Simulation summary

rev-vdW-DF2//r2SCAN+rVV10 run on a-SiO2 with an OH site density of 4.1 sites/nm², reaction O-H* + Ru(tmm)(CO)3 → O-Ru(CO)3(tmm·H)* (Ru(tmm)(CO)3 = tricarbonyl(trimethylenemethane)ruthenium) at a full inhibitor layer of butyltrihydroxysilane (bound by Si(nBu)(OH)3 + H* → SiC4H11O2* + H2O; 2.8 per nm²), less one molecule per cell,, 1.45 nm² cell (remark: not checked against measurements; one patch of a glass that a learned potential made; the slab has a lower form) finished: TS energy relative to separated reactants = 0.42 eV, activation energy from the adsorbed state = 0.97 eV, transition-state destabilization by the inhibitor (positive if raised), inhibited minus uninhibited surface at their respective best sites = 0.18 eV, energy of the adsorbed products relative to the separated reactants = -0.40 eV